Computed values

Q: What does r²SCAN+rVV10 give for K$_3$NbTe$_3$Se (Pnma, no. 62)?
A: The ΔE$_f$ is -1.1 eV per atom.